Relaxed structures from a DFT study of the gas-phase protolysis Hf(CH3O)3I + HI → Hf(CH3O)2I2 + CH3OH

They can include metastable forms and fragments. Learned potentials proposed many of the starting structures.

A free molecule (3 C, 9 H, 1 Hf, 1 I and 3 O atoms, singlet), relaxed in ωB97X-D3(BJ):
17
pbc="F F F"
Hf 0.769 0.136 -0.287
C -1.093 2.842 -0.674
H -1.963 2.608 -1.311
H -1.461 3.184 0.309
H -0.529 3.667 -1.142
O -0.273 1.719 -0.529
C 0.862 -0.632 2.928
H 1.893 -0.644 3.32
H 0.279 0.108 3.504
H 0.417 -1.629 3.088
O 0.866 -0.307 1.569
C -0.634 -2.364 -1.934
H -0.905 -3.166 -1.227
H 0.037 -2.788 -2.7
H -1.553 -2.012 -2.433
O -0.001 -1.312 -1.267
I 3.288 0.591 -1.215

A free molecule (2 C, 6 H, 1 Hf, 2 I and 2 O atoms, singlet), relaxed in ωB97X-D3(BJ):
13
pbc="F F F"
Hf -0.458 -1.093 -0.411
C -1.224 1.906 -1.521
H -2.294 2.124 -1.374
H -0.629 2.64 -0.953
H -0.985 2.005 -2.592
O -0.938 0.604 -1.086
C 1.744 -0.662 1.992
H 1.363 -1.039 2.955
H 2.691 -1.175 1.759
H 1.938 0.419 2.084
O 0.806 -0.907 0.979
I -2.664 -2.292 0.572
I 0.651 -2.532 -2.403

The products' complex (3 C, 10 H, 1 Hf, 2 I and 3 O atoms, singlet), relaxed in ωB97X-D3(BJ):
19
pbc="F F F"
Hf 0.265 -0.652 0.252
C 2.836 0.265 2.054
H 3.683 -0.277 1.6
H 2.711 -0.078 3.095
H 3.068 1.343 2.062
O 1.667 0.024 1.326
C -2.559 -1.266 -1.428
H -2.535 -0.344 -2.029
H -3.125 -2.056 -1.941
H -3.018 -1.061 -0.453
O -1.222 -1.722 -1.161
C -0.315 2.363 -0.446
H -0.104 2.759 -1.453
H -1.251 2.817 -0.08
H 0.507 2.659 0.228
O -0.447 0.963 -0.498
I -1.345 -1.614 2.244
I 1.967 -2.061 -1.418
H -0.783 -2.061 -1.955
